First-principles data

r2SCAN+SOC run on zinc-blende gallium bismuthide (space group F-43m, no. 216), tin replacing bismuth, site fraction 1/16 finished: density of states within about 0.4 eV of the Fermi level = 0.109 states/eV per atom